Relaxed structures from a DFT study of the W vacancy on Si/W-terminated C11b WSi2(110)

They can include metastable forms and reference structures, such as a clean host or a free molecule. Learned potentials proposed many of the starting structures, and made any amorphous part.

A slab (Si80W39), relaxed in r2SCAN with the first 48 atoms held:
119
Lattice="11.3134 -3.9252 0 2.1757 11.7757 0 0 0 24" pbc="T T F"
Si 9.057 -2.611 6.5
Si 6.771 -1.314 6.5
Si 11.285 -1.314 6.5
W 0 0 6.5
W 4.514 0 6.5
W 9.029 0 6.5
Si 2.258 1.314 6.5
Si 6.773 1.314 6.5
Si 11.287 1.314 6.5
Si 4.486 2.611 6.5
Si 9.001 2.611 6.5
W 2.23 3.925 6.5
W 6.745 3.925 6.5
W 11.259 3.925 6.5
Si 4.489 5.24 6.5
Si 9.003 5.24 6.5
Si 2.202 6.536 6.5
Si 6.716 6.536 6.5
Si 11.231 6.536 6.5
W 4.46 7.85 6.5
W 8.975 7.85 6.5
Si 2.204 9.165 6.5
Si 6.718 9.165 6.5
Si 4.432 10.461 6.5
W 5.657 -1.963 8.771
W 10.171 -1.963 8.771
Si 3.401 -0.648 8.771
Si 7.915 -0.648 8.771
Si 1.114 0.648 8.771
Si 5.628 0.648 8.771
Si 10.143 0.648 8.771
W 3.372 1.963 8.771
W 7.887 1.963 8.771
Si 1.116 3.277 8.771
Si 5.631 3.277 8.771
Si 10.145 3.277 8.771
Si 3.344 4.574 8.771
Si 7.859 4.574 8.771
Si 12.373 4.574 8.771
W 1.088 5.888 8.771
W 5.602 5.888 8.771
W 10.117 5.888 8.771
Si 3.346 7.202 8.771
Si 7.861 7.202 8.771
Si 12.375 7.202 8.771
Si 5.574 8.499 8.771
Si 10.089 8.499 8.771
W 3.318 9.813 8.771
W 4.509 -0.001 11.024
W 9.025 0.003 11.035
Si 2.257 1.318 11.021
Si 6.766 1.309 11.042
Si 11.28 1.309 11.037
Si 4.496 2.616 11.039
Si 9.006 2.617 11.044
W 2.231 3.924 11.02
W 6.746 3.926 11.02
W 11.263 3.928 11.028
Si 4.483 5.234 11.038
Si 8.999 5.237 11.047
Si 2.211 6.539 11.034
Si 6.726 6.54 11.042
Si 11.228 6.539 11.039
W 4.458 7.856 11.031
W 8.983 7.854 11.04
Si 2.199 9.162 11.045
Si 6.715 9.159 11.036
Si 4.437 10.461 11.042
W 2.177 11.767 11.026
Si 9.046 -2.608 11.055
Si 6.78 -1.31 11.052
Si 11.282 -1.31 11.065
Si 1.135 0.68 13.234
W 5.638 -1.952 13.265
W 10.197 -1.944 13.267
Si 3.398 -0.659 13.313
Si 5.628 0.647 13.328
Si 10.136 0.666 13.335
W 3.365 1.954 13.273
W 7.876 1.974 13.273
Si 1.092 3.285 13.331
Si 5.622 3.271 13.319
Si 10.145 3.28 13.332
Si 3.344 4.567 13.316
Si 7.869 4.578 13.323
Si 12.386 4.573 13.323
W 1.093 5.896 13.258
W 5.608 5.869 13.267
W 10.136 5.884 13.295
Si 3.352 7.187 13.315
Si 7.867 7.204 13.337
Si 12.331 7.223 13.273
Si 5.584 8.487 13.319
W 3.303 9.841 13.324
Si 7.909 -0.667 13.365
Si 10.102 8.53 13.415
Si 2.246 11.697 15.33
W 2.185 3.897 15.447
W 6.75 3.91 15.439
W 4.494 7.795 15.442
W 4.465 -0.015 15.456
W 8.98 0.053 15.474
W 11.305 3.946 15.461
W 8.942 7.855 15.488
Si 6.745 -1.313 15.641
Si 6.744 1.317 15.599
Si 2.326 1.364 15.603
Si 11.289 1.375 15.594
Si 4.47 2.604 15.623
Si 8.982 2.593 15.591
Si 4.523 5.219 15.616
Si 9.01 5.216 15.62
Si 2.205 6.456 15.616
Si 6.733 6.505 15.593
Si 2.294 8.96 15.632
Si 6.768 9.166 15.619
Si 4.557 10.282 15.618
Si 11.169 -1.097 15.677
Si 11.07 6.532 15.731

A slab (Si80W39), relaxed in r2SCAN with the first 48 atoms held:
119
Lattice="11.3134 -3.9252 0 2.1757 11.7757 0 0 0 24" pbc="T T F"
Si 9.057 -2.611 6.5
Si 6.771 -1.314 6.5
Si 11.285 -1.314 6.5
W 0 0 6.5
W 4.514 0 6.5
W 9.029 0 6.5
Si 2.258 1.314 6.5
Si 6.773 1.314 6.5
Si 11.287 1.314 6.5
Si 4.486 2.611 6.5
Si 9.001 2.611 6.5
W 2.23 3.925 6.5
W 6.745 3.925 6.5
W 11.259 3.925 6.5
Si 4.489 5.24 6.5
Si 9.003 5.24 6.5
Si 2.202 6.536 6.5
Si 6.716 6.536 6.5
Si 11.231 6.536 6.5
W 4.46 7.85 6.5
W 8.975 7.85 6.5
Si 2.204 9.165 6.5
Si 6.718 9.165 6.5
Si 4.432 10.461 6.5
W 5.657 -1.963 8.771
W 10.171 -1.963 8.771
Si 3.401 -0.648 8.771
Si 7.915 -0.648 8.771
Si 1.114 0.648 8.771
Si 5.628 0.648 8.771
Si 10.143 0.648 8.771
W 3.372 1.963 8.771
W 7.887 1.963 8.771
Si 1.116 3.277 8.771
Si 5.631 3.277 8.771
Si 10.145 3.277 8.771
Si 3.344 4.574 8.771
Si 7.859 4.574 8.771
Si 12.373 4.574 8.771
W 1.088 5.888 8.771
W 5.602 5.888 8.771
W 10.117 5.888 8.771
Si 3.346 7.202 8.771
Si 7.861 7.202 8.771
Si 12.375 7.202 8.771
Si 5.574 8.499 8.771
Si 10.089 8.499 8.771
W 3.318 9.813 8.771
Si 9.057 -2.625 11.039
Si 6.778 -1.313 11.036
Si 11.298 -1.321 11.038
W 0 0 11.014
W 4.514 0.005 11.027
W 9.033 -0.007 11.033
Si 6.77 1.311 11.041
Si 11.283 1.309 11.036
Si 4.49 2.613 11.042
Si 9.005 2.612 11.041
W 2.234 3.923 11.027
W 6.745 3.925 11.033
W 11.255 3.928 11.027
Si 4.484 5.238 11.041
Si 9 5.238 11.042
Si 2.206 6.542 11.036
Si 6.72 6.539 11.041
W 8.975 7.845 11.027
W 4.456 7.858 11.033
Si 2.191 9.171 11.039
Si 6.711 9.164 11.036
Si 4.433 10.476 11.038
Si 2.244 1.306 11.067
Si 11.245 6.544 11.067
W 5.657 -1.963 13.262
W 10.178 -1.974 13.281
Si 3.41 -0.65 13.303
Si 7.912 -0.646 13.326
Si 5.635 0.648 13.326
Si 10.142 0.652 13.326
W 3.356 1.953 13.308
W 7.883 1.969 13.279
Si 1.119 3.286 13.303
Si 5.628 3.275 13.335
Si 10.142 3.271 13.326
Si 3.348 4.579 13.326
Si 7.861 4.575 13.335
Si 12.37 4.565 13.303
W 1.088 5.888 13.262
W 5.606 5.881 13.279
W 10.134 5.897 13.308
Si 3.347 7.198 13.326
Si 7.854 7.202 13.326
Si 5.577 8.496 13.326
Si 10.08 8.5 13.303
W 3.312 9.824 13.281
Si 1.086 0.632 13.4
Si 12.403 7.219 13.401
Si 8.971 -2.56 15.529
Si 11.284 -1.214 15.529
W 4.535 -0.01 15.453
W 9.045 -0.026 15.462
W 2.232 3.949 15.453
W 6.745 3.925 15.463
W 11.258 3.902 15.453
W 4.445 7.877 15.462
W 8.954 7.86 15.453
Si 2.206 9.065 15.529
Si 4.519 10.41 15.529
Si 6.741 -1.327 15.612
Si 2.312 1.345 15.616
Si 6.814 1.325 15.623
Si 11.313 1.334 15.612
Si 8.971 2.58 15.623
Si 4.518 5.27 15.623
Si 2.176 6.516 15.612
Si 6.675 6.526 15.623
Si 11.178 6.505 15.616
Si 6.748 9.177 15.612
Si 4.456 2.593 15.657
Si 9.033 5.257 15.657

A slab (Si80W39), relaxed in r2SCAN with the first 48 atoms held:
119
Lattice="11.3134 -3.9252 0 2.1757 11.7757 0 0 0 24" pbc="T T F"
Si 9.057 -2.611 6.5
Si 6.771 -1.314 6.5
Si 11.285 -1.314 6.5
W 0 0 6.5
W 4.514 0 6.5
W 9.029 0 6.5
Si 2.258 1.314 6.5
Si 6.773 1.314 6.5
Si 11.287 1.314 6.5
Si 4.486 2.611 6.5
Si 9.001 2.611 6.5
W 2.23 3.925 6.5
W 6.745 3.925 6.5
W 11.259 3.925 6.5
Si 4.489 5.24 6.5
Si 9.003 5.24 6.5
Si 2.202 6.536 6.5
Si 6.716 6.536 6.5
Si 11.231 6.536 6.5
W 4.46 7.85 6.5
W 8.975 7.85 6.5
Si 2.204 9.165 6.5
Si 6.718 9.165 6.5
Si 4.432 10.461 6.5
W 5.657 -1.963 8.771
W 10.171 -1.963 8.771
Si 3.401 -0.648 8.771
Si 7.915 -0.648 8.771
Si 1.114 0.648 8.771
Si 5.628 0.648 8.771
Si 10.143 0.648 8.771
W 3.372 1.963 8.771
W 7.887 1.963 8.771
Si 1.116 3.277 8.771
Si 5.631 3.277 8.771
Si 10.145 3.277 8.771
Si 3.344 4.574 8.771
Si 7.859 4.574 8.771
Si 12.373 4.574 8.771
W 1.088 5.888 8.771
W 5.602 5.888 8.771
W 10.117 5.888 8.771
Si 3.346 7.202 8.771
Si 7.861 7.202 8.771
Si 12.375 7.202 8.771
Si 5.574 8.499 8.771
Si 10.089 8.499 8.771
W 3.318 9.813 8.771
Si 9.054 -2.612 11.046
Si 6.777 -1.31 11.036
W 0.006 0.003 11.033
W 4.514 -0.007 11.029
W 9.034 -0.007 11.034
Si 2.265 1.318 11.027
Si 6.764 1.312 11.046
Si 11.284 1.306 11.041
Si 9.008 2.614 11.04
W 2.224 3.928 11.029
W 6.748 3.926 11.021
W 11.262 3.928 11.023
Si 4.483 5.232 11.046
Si 8.993 5.234 11.039
Si 2.209 6.538 11.036
Si 6.723 6.54 11.04
Si 11.227 6.534 11.024
W 4.457 7.857 11.034
W 8.979 7.851 11.023
Si 2.201 9.162 11.046
Si 6.709 9.165 11.041
Si 11.295 -1.305 11.057
Si 4.49 2.612 11.066
Si 4.445 10.465 11.057
Si 1.154 0.67 13.247
Si 12.347 7.185 13.243
W 5.652 -1.961 13.259
W 10.177 -1.992 13.315
Si 7.904 -0.639 13.32
Si 5.628 0.653 13.338
Si 10.151 0.651 13.327
W 3.395 1.975 13.252
W 7.894 1.976 13.27
Si 5.622 3.271 13.341
Si 10.146 3.271 13.321
Si 3.349 4.569 13.338
Si 7.867 4.578 13.322
Si 12.38 4.557 13.316
W 1.088 5.881 13.259
W 5.618 5.886 13.27
W 10.128 5.893 13.276
Si 3.35 7.186 13.32
Si 7.857 7.204 13.322
Si 5.581 8.502 13.327
Si 10.079 8.511 13.316
W 3.296 9.831 13.316
Si 3.379 -0.626 13.392
Si 1.127 3.245 13.392
W 9.018 0.016 15.45
W 6.745 3.924 15.444
Si 13.423 7.811 15.358
W 4.516 -0.033 15.494
W 2.204 3.941 15.494
W 11.284 3.934 15.451
W 4.47 7.831 15.45
W 8.996 7.866 15.451
Si 8.858 -2.436 15.632
Si 6.688 -1.284 15.589
Si 11.266 1.345 15.604
Si 6.761 1.356 15.596
Si 4.391 2.554 15.642
Si 8.975 2.601 15.615
Si 4.52 5.206 15.596
Si 9.007 5.241 15.627
Si 2.188 6.448 15.59
Si 6.696 6.516 15.615
Si 11.164 6.496 15.583
Si 2.259 8.903 15.633
Si 6.735 9.13 15.604
Si 11.285 -1.224 15.746
Si 4.511 10.415 15.746

A slab (Si80W39), relaxed in r2SCAN with the first 48 atoms held:
119
Lattice="11.3134 -3.9252 0 2.1757 11.7757 0 0 0 24" pbc="T T F"
Si 9.057 -2.611 6.5
Si 6.771 -1.314 6.5
Si 11.285 -1.314 6.5
W 0 0 6.5
W 4.514 0 6.5
W 9.029 0 6.5
Si 2.258 1.314 6.5
Si 6.773 1.314 6.5
Si 11.287 1.314 6.5
Si 4.486 2.611 6.5
Si 9.001 2.611 6.5
W 2.23 3.925 6.5
W 6.745 3.925 6.5
W 11.259 3.925 6.5
Si 4.489 5.24 6.5
Si 9.003 5.24 6.5
Si 2.202 6.536 6.5
Si 6.716 6.536 6.5
Si 11.231 6.536 6.5
W 4.46 7.85 6.5
W 8.975 7.85 6.5
Si 2.204 9.165 6.5
Si 6.718 9.165 6.5
Si 4.432 10.461 6.5
W 5.657 -1.963 8.771
W 10.171 -1.963 8.771
Si 3.401 -0.648 8.771
Si 7.915 -0.648 8.771
Si 1.114 0.648 8.771
Si 5.628 0.648 8.771
Si 10.143 0.648 8.771
W 3.372 1.963 8.771
W 7.887 1.963 8.771
Si 1.116 3.277 8.771
Si 5.631 3.277 8.771
Si 10.145 3.277 8.771
Si 3.344 4.574 8.771
Si 7.859 4.574 8.771
Si 12.373 4.574 8.771
W 1.088 5.888 8.771
W 5.602 5.888 8.771
W 10.117 5.888 8.771
Si 3.346 7.202 8.771
Si 7.861 7.202 8.771
Si 12.375 7.202 8.771
Si 5.574 8.499 8.771
Si 10.089 8.499 8.771
W 3.318 9.813 8.771
Si 9.06 -2.622 11.032
Si 6.777 -1.317 11.04
W 0.006 0.004 11.034
W 4.508 0.011 11.046
W 9.023 -0.002 11.014
Si 6.76 1.312 11.03
Si 11.276 1.304 11.005
Si 9.004 2.614 11.022
W 2.226 3.913 11.025
W 6.735 3.925 11.031
W 11.259 3.927 11.017
Si 9.002 5.232 11.037
Si 2.223 6.538 11.016
Si 6.723 6.54 11.043
W 8.981 7.838 11.027
W 4.465 7.856 11.028
Si 2.198 9.165 11.034
Si 6.721 9.161 11.04
Si 4.438 10.477 11.04
Si 11.297 -1.315 11.056
Si 2.237 1.318 11.105
Si 4.469 2.613 11.071
Si 4.473 5.23 11.066
Si 11.245 6.542 11.052
W 7.873 1.974 13.246
W 1.096 5.914 13.194
W 10.142 -1.951 13.266
Si 3.412 -0.664 13.316
Si 7.919 -0.643 13.312
Si 5.645 0.635 13.322
Si 10.146 0.696 13.285
Si 5.619 3.275 13.318
Si 10.13 3.259 13.297
Si 1.111 3.362 13.334
Si 7.86 4.578 13.316
Si 12.376 4.551 13.311
W 5.606 5.885 13.291
W 10.142 5.874 13.298
Si 3.344 7.191 13.303
Si 7.887 7.191 13.338
Si 12.394 7.185 13.328
Si 5.595 8.491 13.331
Si 10.123 8.496 13.32
W 3.331 9.799 13.267
W 7.86 9.782 13.278
W 3.343 1.967 13.399
Si 3.328 4.573 13.403
Si 1.084 0.586 13.513
W 4.6 -0.104 15.448
Si 11.711 0.798 15.424
W 11.219 3.787 15.43
W 9.09 0.095 15.46
W 0.446 2.198 15.468
W 6.73 3.936 15.457
Si 2.132 6.507 15.544
W 9.091 7.829 15.469
W 4.423 7.86 15.46
Si 2.176 9.189 15.515
Si 4.578 10.325 15.534
Si 9.149 -2.471 15.639
Si 6.849 -1.342 15.586
Si 6.855 1.305 15.595
Si 4.652 2.477 15.607
Si 8.93 2.653 15.59
Si 9.034 5.212 15.613
Si 4.541 5.314 15.599
Si 6.703 6.541 15.618
Si 6.833 9.119 15.634
Si 11.226 6.329 15.651
Si 2.596 1.233 15.988
Si 10.343 -1.031 17.305

A slab (Si80W39), relaxed in r2SCAN with the first 48 atoms held:
119
Lattice="11.3134 -3.9252 0 2.1757 11.7757 0 0 0 24" pbc="T T F"
Si 9.057 -2.611 6.5
Si 6.771 -1.314 6.5
Si 11.285 -1.314 6.5
W 0 0 6.5
W 4.514 0 6.5
W 9.029 0 6.5
Si 2.258 1.314 6.5
Si 6.773 1.314 6.5
Si 11.287 1.314 6.5
Si 4.486 2.611 6.5
Si 9.001 2.611 6.5
W 2.23 3.925 6.5
W 6.745 3.925 6.5
W 11.259 3.925 6.5
Si 4.489 5.24 6.5
Si 9.003 5.24 6.5
Si 2.202 6.536 6.5
Si 6.716 6.536 6.5
Si 11.231 6.536 6.5
W 4.46 7.85 6.5
W 8.975 7.85 6.5
Si 2.204 9.165 6.5
Si 6.718 9.165 6.5
Si 4.432 10.461 6.5
W 5.657 -1.963 8.771
W 10.171 -1.963 8.771
Si 3.401 -0.648 8.771
Si 7.915 -0.648 8.771
Si 1.114 0.648 8.771
Si 5.628 0.648 8.771
Si 10.143 0.648 8.771
W 3.372 1.963 8.771
W 7.887 1.963 8.771
Si 1.116 3.277 8.771
Si 5.631 3.277 8.771
Si 10.145 3.277 8.771
Si 3.344 4.574 8.771
Si 7.859 4.574 8.771
Si 12.373 4.574 8.771
W 1.088 5.888 8.771
W 5.602 5.888 8.771
W 10.117 5.888 8.771
Si 3.346 7.202 8.771
Si 7.861 7.202 8.771
Si 12.375 7.202 8.771
Si 5.574 8.499 8.771
Si 10.089 8.499 8.771
W 3.318 9.813 8.771
Si 9.059 -2.624 11.043
Si 6.782 -1.317 11.044
Si 11.294 -1.32 11.038
W 4.517 -0.002 11.031
W 9.031 -0.003 11.039
Si 6.773 1.31 11.042
Si 11.278 1.317 11.031
Si 4.483 2.607 11.035
Si 9.009 2.619 11.049
W 2.225 3.928 11.033
W 6.742 3.919 11.022
W 11.257 3.936 11.027
Si 4.48 5.237 11.03
Si 8.998 5.241 11.005
Si 6.715 6.541 11.032
Si 2.205 6.552 11.029
W 8.978 7.847 11.032
W 4.452 7.858 11.035
Si 6.712 9.165 11.039
W 2.176 11.773 11.023
Si 2.244 1.299 11.069
Si 11.254 6.541 11.057
Si 2.185 9.176 11.062
Si 4.431 10.469 11.052
W 10.188 -1.966 13.292
Si 3.409 -0.666 13.313
Si 7.918 -0.631 13.34
Si 5.642 0.645 13.318
Si 10.151 0.675 13.311
W 3.366 1.933 13.304
W 7.906 2 13.3
Si 1.123 3.266 13.303
Si 5.61 3.263 13.297
Si 10.171 3.31 13.315
Si 3.346 4.563 13.315
Si 7.833 4.587 13.293
W 1.091 5.893 13.261
W 5.598 5.872 13.257
W 10.086 5.912 13.265
Si 3.342 7.187 13.313
Si 7.84 7.2 13.312
Si 5.591 8.482 13.327
Si 10.11 8.508 13.346
W 3.315 9.814 13.307
W 7.844 9.807 13.279
Si 1.075 0.615 13.402
Si 12.396 4.547 13.388
Si 12.39 7.216 13.432
W 4.558 -0.048 15.448
W 2.22 3.922 15.444
W 6.681 3.927 15.435
W 4.479 7.805 15.436
Si 11.268 -1.149 15.539
W 9.061 0.073 15.463
Si 11.366 1.359 15.534
W 11.235 5.415 15.528
W 9.032 7.808 15.476
Si 9.081 -2.399 15.629
Si 6.764 -1.365 15.623
Si 2.346 1.303 15.632
Si 6.741 1.297 15.628
Si 4.495 5.241 15.608
Si 8.801 5.23 15.604
Si 2.237 6.463 15.594
Si 6.678 6.524 15.604
Si 6.788 9.122 15.614
Si 4.501 10.395 15.564
Si 4.434 2.571 15.656
Si 8.766 2.561 15.756
Si 2.394 9.18 15.755
Si 11.206 7.46 16.795

A slab (Si80W39), relaxed in r2SCAN with the first 48 atoms held:
119
Lattice="11.3134 -3.9252 0 2.1757 11.7757 0 0 0 24" pbc="T T F"
Si 9.057 -2.611 6.5
Si 6.771 -1.314 6.5
Si 11.285 -1.314 6.5
W 0 0 6.5
W 4.514 0 6.5
W 9.029 0 6.5
Si 2.258 1.314 6.5
Si 6.773 1.314 6.5
Si 11.287 1.314 6.5
Si 4.486 2.611 6.5
Si 9.001 2.611 6.5
W 2.23 3.925 6.5
W 6.745 3.925 6.5
W 11.259 3.925 6.5
Si 4.489 5.24 6.5
Si 9.003 5.24 6.5
Si 2.202 6.536 6.5
Si 6.716 6.536 6.5
Si 11.231 6.536 6.5
W 4.46 7.85 6.5
W 8.975 7.85 6.5
Si 2.204 9.165 6.5
Si 6.718 9.165 6.5
Si 4.432 10.461 6.5
W 5.657 -1.963 8.771
W 10.171 -1.963 8.771
Si 3.401 -0.648 8.771
Si 7.915 -0.648 8.771
Si 1.114 0.648 8.771
Si 5.628 0.648 8.771
Si 10.143 0.648 8.771
W 3.372 1.963 8.771
W 7.887 1.963 8.771
Si 1.116 3.277 8.771
Si 5.631 3.277 8.771
Si 10.145 3.277 8.771
Si 3.344 4.574 8.771
Si 7.859 4.574 8.771
Si 12.373 4.574 8.771
W 1.088 5.888 8.771
W 5.602 5.888 8.771
W 10.117 5.888 8.771
Si 3.346 7.202 8.771
Si 7.861 7.202 8.771
Si 12.375 7.202 8.771
Si 5.574 8.499 8.771
Si 10.089 8.499 8.771
W 3.318 9.813 8.771
Si 9.051 -2.614 11.024
Si 6.779 -1.318 11.042
Si 11.301 -1.314 11.03
W 0.001 -0.001 11.025
W 4.515 -0.01 11.03
W 9.034 0.003 11.032
Si 6.77 1.307 11.036
Si 11.285 1.317 11.031
Si 4.492 2.608 11.035
Si 9.006 2.62 11.042
W 2.23 3.931 11.028
W 6.744 3.913 11.016
W 11.264 3.927 11.028
Si 4.484 5.235 11.031
Si 8.994 5.227 11.02
Si 6.721 6.535 11.039
Si 11.243 6.537 11.042
Si 2.203 6.557 11.043
W 4.451 7.861 11.044
W 8.969 7.851 11.011
Si 6.713 9.156 11.038
Si 2.245 1.3 11.064
Si 2.184 9.171 11.102
Si 4.42 10.461 11.073
W 10.081 5.92 13.192
W 10.185 -1.936 13.262
Si 3.408 -0.668 13.314
Si 7.92 -0.641 13.329
Si 5.645 0.635 13.32
Si 10.165 0.659 13.306
W 3.386 1.927 13.276
W 7.907 1.962 13.293
Si 1.14 3.267 13.29
Si 5.64 3.26 13.319
Si 10.157 3.268 13.3
Si 3.372 4.556 13.309
Si 7.867 4.588 13.321
W 1.098 5.892 13.284
W 5.606 5.86 13.255
Si 3.348 7.194 13.314
Si 7.863 7.166 13.331
Si 12.338 7.287 13.278
Si 5.59 8.48 13.328
Si 10.102 8.506 13.33
W 7.842 9.8 13.277
Si 1.104 0.631 13.409
W 3.304 9.812 13.387
Si 12.35 4.55 13.541
W 2.267 3.883 15.438
W 6.766 3.896 15.449
Si 10.053 4.688 15.41
Si 11.308 -1.249 15.51
W 4.56 -0.061 15.461
W 9.092 0.007 15.455
Si 11.399 1.233 15.539
W 11.872 6.297 15.462
Si 2.336 6.356 15.532
W 4.516 7.738 15.453
W 9.044 7.82 15.478
Si 9.097 -2.565 15.604
Si 6.803 -1.384 15.592
Si 2.408 1.349 15.614
Si 6.817 1.274 15.619
Si 4.53 2.58 15.607
Si 8.921 2.584 15.624
Si 4.573 5.202 15.627
Si 6.761 6.489 15.595
Si 6.822 9.084 15.611
Si 4.634 10.299 15.574
Si 2.573 9.102 16.024
Si 10.791 7.515 17.254

A slab (Si80W39), relaxed in r2SCAN with the first 48 atoms held:
119
Lattice="11.3134 -3.9252 0 2.1757 11.7757 0 0 0 24" pbc="T T F"
Si 9.057 -2.611 6.5
Si 6.771 -1.314 6.5
Si 11.285 -1.314 6.5
W 0 0 6.5
W 4.514 0 6.5
W 9.029 0 6.5
Si 2.258 1.314 6.5
Si 6.773 1.314 6.5
Si 11.287 1.314 6.5
Si 4.486 2.611 6.5
Si 9.001 2.611 6.5
W 2.23 3.925 6.5
W 6.745 3.925 6.5
W 11.259 3.925 6.5
Si 4.489 5.24 6.5
Si 9.003 5.24 6.5
Si 2.202 6.536 6.5
Si 6.716 6.536 6.5
Si 11.231 6.536 6.5
W 4.46 7.85 6.5
W 8.975 7.85 6.5
Si 2.204 9.165 6.5
Si 6.718 9.165 6.5
Si 4.432 10.461 6.5
W 5.657 -1.963 8.771
W 10.171 -1.963 8.771
Si 3.401 -0.648 8.771
Si 7.915 -0.648 8.771
Si 1.114 0.648 8.771
Si 5.628 0.648 8.771
Si 10.143 0.648 8.771
W 3.372 1.963 8.771
W 7.887 1.963 8.771
Si 1.116 3.277 8.771
Si 5.631 3.277 8.771
Si 10.145 3.277 8.771
Si 3.344 4.574 8.771
Si 7.859 4.574 8.771
Si 12.373 4.574 8.771
W 1.088 5.888 8.771
W 5.602 5.888 8.771
W 10.117 5.888 8.771
Si 3.346 7.202 8.771
Si 7.861 7.202 8.771
Si 12.375 7.202 8.771
Si 5.574 8.499 8.771
Si 10.089 8.499 8.771
W 3.318 9.813 8.771
Si 9.04 -2.615 11.041
Si 6.781 -1.31 11.007
Si 11.292 -1.305 11.012
W 4.507 -0.007 11.025
W 9.027 0.011 11.014
Si 2.259 1.31 11.028
Si 6.765 1.314 11.031
Si 11.284 1.315 11.043
Si 4.495 2.609 11.036
Si 9.012 2.625 11.043
W 2.236 3.917 11.018
W 6.75 3.929 11.026
Si 4.483 5.23 11.04
Si 2.205 6.533 11.041
W 4.457 7.843 11.033
W 8.99 7.849 11.029
W 13.481 7.84 11.048
Si 6.708 9.143 11.02
Si 4.435 10.454 11.044
W 11.26 3.944 11.063
Si 9.008 5.252 11.078
Si 6.734 6.536 11.062
Si 11.229 6.548 11.074
Si 2.201 9.16 11.06
W 10.172 -1.915 13.217
W 7.806 9.816 13.205
Si 3.405 -0.671 13.333
Si 7.861 -0.606 13.274
Si 5.631 0.639 13.32
Si 1.144 0.66 13.252
Si 10.129 0.653 13.334
W 3.37 1.94 13.277
W 7.88 1.979 13.259
Si 1.086 3.266 13.305
Si 5.622 3.256 13.311
Si 3.333 4.542 13.331
Si 7.877 4.566 13.32
W 1.09 5.862 13.278
W 5.614 5.855 13.287
Si 3.348 7.166 13.325
Si 5.591 8.474 13.302
Si 9.993 8.543 13.347
W 3.333 9.808 13.329
Si 10.156 3.265 13.354
Si 12.4 4.56 13.371
W 10.135 5.916 13.39
Si 7.867 7.195 13.408
Si 12.41 7.185 13.36
W 9.35 -3.144 15.351
W 4.545 -0.057 15.45
W 8.915 -0.07 15.424
W 6.742 3.887 15.44
W 4.509 7.751 15.441
Si 7.053 -1.906 15.451
W 2.162 3.803 15.451
W 11.342 3.854 15.491
Si 6.909 9.078 15.544
Si 2.522 11.47 15.468
Si 2.383 1.248 15.614
Si 6.748 1.313 15.607
Si 11.26 1.271 15.623
Si 8.971 2.491 15.603
Si 4.488 2.561 15.612
Si 8.99 5.033 15.617
Si 4.496 5.175 15.615
Si 2.2 6.392 15.629
Si 6.668 6.447 15.605
Si 11.104 -1.25 15.682
Si 2.337 8.956 15.683
Si 4.666 10.202 15.723
Si 10.9 6.29 16.034

A slab (Si80W39), relaxed in r2SCAN with the first 48 atoms held:
119
Lattice="11.3134 -3.9252 0 2.1757 11.7757 0 0 0 24" pbc="T T F"
Si 9.057 -2.611 6.5
Si 6.771 -1.314 6.5
Si 11.285 -1.314 6.5
W 0 0 6.5
W 4.514 0 6.5
W 9.029 0 6.5
Si 2.258 1.314 6.5
Si 6.773 1.314 6.5
Si 11.287 1.314 6.5
Si 4.486 2.611 6.5
Si 9.001 2.611 6.5
W 2.23 3.925 6.5
W 6.745 3.925 6.5
W 11.259 3.925 6.5
Si 4.489 5.24 6.5
Si 9.003 5.24 6.5
Si 2.202 6.536 6.5
Si 6.716 6.536 6.5
Si 11.231 6.536 6.5
W 4.46 7.85 6.5
W 8.975 7.85 6.5
Si 2.204 9.165 6.5
Si 6.718 9.165 6.5
Si 4.432 10.461 6.5
W 5.657 -1.963 8.771
W 10.171 -1.963 8.771
Si 3.401 -0.648 8.771
Si 7.915 -0.648 8.771
Si 1.114 0.648 8.771
Si 5.628 0.648 8.771
Si 10.143 0.648 8.771
W 3.372 1.963 8.771
W 7.887 1.963 8.771
Si 1.116 3.277 8.771
Si 5.631 3.277 8.771
Si 10.145 3.277 8.771
Si 3.344 4.574 8.771
Si 7.859 4.574 8.771
Si 12.373 4.574 8.771
W 1.088 5.888 8.771
W 5.602 5.888 8.771
W 10.117 5.888 8.771
Si 3.346 7.202 8.771
Si 7.861 7.202 8.771
Si 12.375 7.202 8.771
Si 5.574 8.499 8.771
Si 10.089 8.499 8.771
W 3.318 9.813 8.771
Si 9.055 -2.61 11.009
Si 6.77 -1.307 11.017
Si 11.294 -1.295 11
W 4.508 -0.014 11.035
W 9.027 0.004 11.015
Si 2.26 1.311 11.032
Si 6.763 1.315 11.026
Si 11.287 1.316 11.038
Si 4.494 2.613 11.038
Si 9.011 2.62 11.037
W 2.235 3.919 11.022
W 6.749 3.927 11.027
Si 4.483 5.228 11.047
Si 2.206 6.536 11.046
Si 6.714 6.523 11.027
W 4.461 7.848 11.047
W 8.978 7.852 11.03
Si 6.706 9.156 11.035
W 11.265 3.938 11.059
Si 9.014 5.24 11.074
Si 11.238 6.537 11.071
W 13.476 7.85 11.058
Si 2.201 9.158 11.066
Si 4.428 10.456 11.05
W 10.147 -1.933 13.238
W 7.878 1.965 13.245
Si 10.067 8.568 13.205
Si 3.398 -0.67 13.333
Si 7.876 -0.614 13.287
Si 5.621 0.649 13.312
Si 1.139 0.665 13.263
Si 10.136 0.667 13.316
W 3.366 1.952 13.278
Si 1.084 3.267 13.306
Si 5.627 3.255 13.315
Si 10.152 3.268 13.35
Si 3.341 4.548 13.331
Si 7.889 4.555 13.34
W 1.093 5.86 13.274
W 5.626 5.857 13.297
W 10.128 5.9 13.34
Si 3.351 7.171 13.342
Si 7.85 7.153 13.254
Si 5.593 8.471 13.34
W 3.331 9.807 13.343
W 7.834 9.777 13.285
Si 12.388 4.566 13.411
Si 12.393 7.124 13.39
W 9.301 -3.173 15.28
W 4.508 -0.037 15.444
W 8.954 -0.026 15.413
W 2.158 3.839 15.444
W 6.78 3.882 15.443
Si 8.876 7.929 15.379
W 11.325 3.838 15.518
W 4.529 7.779 15.466
Si 2.485 11.52 15.466
Si 6.767 -1.185 15.591
Si 2.349 1.305 15.631
Si 6.764 1.326 15.61
Si 11.28 1.293 15.596
Si 8.986 2.491 15.611
Si 4.478 2.571 15.635
Si 4.478 5.164 15.635
Si 2.216 6.409 15.621
Si 11.113 -1.253 15.681
Si 9.104 4.934 15.681
Si 6.622 6.389 15.684
Si 2.299 8.934 15.746
Si 6.758 9.21 15.679
Si 4.552 10.268 15.72
